Simulation summary

TASK gives missing O atom near the interface of amorphous HfO2 with amorphous Al2O3 (d = 3.0 Å from interface 1 into a-HfO2, local coordination 3 × Hf) (remark: one site in one model; not converged with the cell's size; a lower structure may be missing; the same calculation in HSE06 missed its lab check) a (+2/0) charge transition level above the VBM of amorphous HfO2 of 3.58 eV.

hybrid DFT (HSE06) gives an O vacancy with added S near the interface of amorphous HfO2 on amorphous SiO2 (0.3 Å into the amorphous HfO2 from interface 1) (remark: one site in one model; a metastable level; includes a wider rearrangement of the stack; an unsure charge correction; this method missed its lab check) a (+3/+2) charge transition level above the VBM of amorphous HfO2 of 1.22 eV.